Simulation summary

crystal  case  method  remark  infrared intensity (per cell, field normal to the surface) [km/mol]
(101)-oriented alpha-cristobalite SiO2 with 4.9 Q3 Si-OH surface sites per nm²  band of the symmetric C-H stretch of CH3 bonded to C (mixed with the antisymmetric C-H stretch of CH2 bonded to C and N; 3 modes per cell) at the reacting site after the step O-H* + Hf(NEtMe)4 → O-Hf(NEtMe)3* + HNEtMe, cell area 1.6 nm²  rev-vdW-DF2  not checked against measurements; the product may have lower forms  3.2